Simulation summary

With PBEsol ΔSCF on r²SCAN+rVV10 geometries, we obtain for a surface Zn atom (bonded to 3 O, and to Cl of the adsorbate; 1.4 Å below the adsorbate-free surface's top heavy atom) beside reacted Cl2 (split into Cl (on Zn) and Cl (on O and Zn)) on hydroxyl-covered wurtzite-type ZnO(0001) bearing 5.6 bridge-bonded OH groups per square nanometer (0.92 nm⁻² coverage) (remark: its lab check passed, but had no case like this; the slab has an unscreened polarization field; the slab's own field lowers the top's lines by roughly 0.2 eV against the substrate's; other products may be lower) a core-level Zn 2p3/2 binding-energy shift (relative to the substrate's own line) of 0.35 eV.